Calculations on O substituting for N in Ga4N2PAs [Pmm2] (25% O) with r2SCAN yield a calculated HOMO-LUMO energy gap ΔE_HL of 0.000 eV.

Calculations on V_Mn× in MnCs3H5 [I4/mcm] (calculated in a cell of 36 atoms) with mBEEF yield a calculated HOMO-LUMO energy gap ΔE_HL of 0.000 eV.

With HSE06, we obtain for a neutral Pb-on-Te antisite in Pb2STe [R-3m] (32-atom cell) (remark: doubtful: the moment doesn't fit the electron count, so bands are partly filled on this k-mesh) a calculated HOMO-LUMO energy gap ΔE_HL of 0.000 eV, a total spin magnetic moment of the cell of 1.557 μB and a maximum local spin moment of 0.384 μB.

With HSE06, we obtain for As_Se in CuKSe [P63/mmc] (1 of 8 replaced) a calculated HOMO-LUMO energy gap ΔE_HL of 0.000 eV.

With SOGGA, we obtain for V_Al× (next to 2 As and 2 Sb) in Al3Ga5As2Sb6 [Pm] (calculated in a cell of 32 atoms) a calculated HOMO-LUMO energy gap ΔE_HL of 0.000 eV.

Calculations on W_Al in AlAgTe2 [I-42d] (1 of 8 replaced) with GW (G0W0@r2SCAN) yield a calculated HOMO-LUMO energy gap ΔE_HL of 0.488 eV.

Calculations on Bi substituting for Te (next to 4 Ge and 2 Sn) in Sn3Ge3Se4Te2 [Cm] (1 in 6) with PBEsol yield a calculated HOMO-LUMO energy gap ΔE_HL of 0.000 eV.

With LDA, we obtain for In_V in VScO4 [C2/c] (1 of 4 replaced) a calculated HOMO-LUMO energy gap ΔE_HL of 0.409 eV.

With PBEsol, we obtain for Hg5BeTe6 [Cm] a calculated HOMO-LUMO energy gap ΔE_HL of 0.000 eV.

With HSE06, we obtain for V_Pb× (site 1 of 2) in SnPbSe2 [P-1] (calculated in a cell of 24 atoms) a calculated HOMO-LUMO energy gap ΔE_HL of 0.000 eV.

With PBEsol, we obtain for Co_Sn in K2NiF4-type SnBa2O4 (1 of 5 replaced) a calculated HOMO-LUMO energy gap ΔE_HL of 0.000 eV.

With PBEsol, we obtain for Cr substituting for Zn in ZnTe [P6422] (1 in 12) a calculated HOMO-LUMO energy gap ΔE_HL of 0.000 eV.

With PBE0, we obtain for Bi_Ge (site 1 of 2) in YGe2NbO8 [I-4m2] (1 of 6 replaced) a calculated HOMO-LUMO energy gap ΔE_HL of 0.000 eV.

With LDA, we obtain for Hf4S3Se4Te [Pm] a calculated HOMO-LUMO energy gap ΔE_HL of 0.000 eV.

Calculations on V_W× (next to 2 S and 4 Se) in WSSe [Pm] (calculated in a cell of 24 atoms) with LDA yield a calculated HOMO-LUMO energy gap ΔE_HL of 0.000 eV.

Calculations on Bi_P (site 3 of 3) in In4P2AsSb [Pmm2] (1 of 8 replaced) with HSE06 (remark: doubtful) yield a calculated HOMO-LUMO energy gap ΔE_HL of 0.132 eV.

Calculations on Se_P in SnZn2SiP4 [I-4] (1 of 16 replaced) with HSE06 yield a calculated HOMO-LUMO energy gap ΔE_HL of 0.000 eV.

Calculations on Sb substituting for Ge (site 3 of 5) in Sn6Ge5Si5 [P3m1] (1 in 15) with HSE06 yield a calculated HOMO-LUMO energy gap ΔE_HL of 0.000 eV.

With HSE06, we obtain for V_N× in NiN2S2 [C2/m] (calculated in a cell of 35 atoms) a calculated HOMO-LUMO energy gap ΔE_HL of 0.000 eV.

Calculations on Cu3K2Se4O12 [P-1] with B3PW91 yield a calculated HOMO-LUMO energy gap ΔE_HL of 3.205 eV and a maximum local spin moment of 0.739 μB.

With HSE06, we obtain for Ti_Y in AlYO3 [R-3c] (1 of 8 replaced) a calculated HOMO-LUMO energy gap ΔE_HL of 3.050 eV, a total spin magnetic moment of the cell of 1 μB and a maximum local spin moment of 0.905 μB.

Calculations on Rh substituting for Sn in alpha-SnS [Pnma] (1 in 16) with r2SCAN+rVV10 yield a calculated HOMO-LUMO energy gap ΔE_HL of 0.101 eV.

With HSE06, we obtain for Sb_i× in Ga7InPSb7 [Cm] (calculated in a cell of 32 atoms) a calculated HOMO-LUMO energy gap ΔE_HL of 0.000 eV.

With HSE06, we obtain for Pb_Ag in AlAgO2 [P63/mmc] (1 of 8 replaced) a calculated HOMO-LUMO energy gap ΔE_HL of 0.000 eV.

With HSE06, we obtain for Pb_i× in Pb2MgS2Se [I4/mmm] (calculated in a cell of 30 atoms) a calculated HOMO-LUMO energy gap ΔE_HL of 0.729 eV.

Calculations on Hg_In (site 1 of 4) in Al3In4PAs6 [R3m] (1 of 12 replaced) with r2SCAN yield a calculated HOMO-LUMO energy gap ΔE_HL of 0.000 eV.

With r2SCAN+D3(BJ), we obtain for Mg_In (next to 4 Sb) in AlInPSb [R3m] (1 of 8 replaced) (remark: doubtful: the moment doesn't fit the electron count, so bands are partly filled on this k-mesh) a calculated HOMO-LUMO energy gap ΔE_HL of 0.000 eV.

With HSE06, we obtain for Se substituting for S (4-fold site) in LaScNiS3 [P21/m] (1 in 12) a calculated HOMO-LUMO energy gap ΔE_HL of 0.000 eV.

With optB86b-vdW, we obtain for S_i× in MoWSSe3 [R3m] (calculated in a cell of 24 atoms) (remark: doubtful: the cell, or its vacuum, may be too small for this result) a calculated HOMO-LUMO energy gap ΔE_HL of 0.142 eV.

Calculations on V_O× in GaLaOSe2 [Pca21] (calculated in a cell of 40 atoms) with GW (G0W0@r2SCAN) yield a calculated HOMO-LUMO energy gap ΔE_HL of 1.048 eV.

Calculations on P_In× (site 4 of 4) in In8P5As2Sb [Amm2] (calculated in a cell of 32 atoms) with r2SCAN+SOC yield a calculated HOMO-LUMO energy gap ΔE_HL of 0.000 eV.

With rVV10, we obtain for Mn substituting for Cu in CuAsSe2 [Pnma] (6.25% Mn) (remark: doubtful: the moment doesn't fit the electron count, so bands are partly filled on this k-mesh) a calculated HOMO-LUMO energy gap ΔE_HL of 0.000 eV.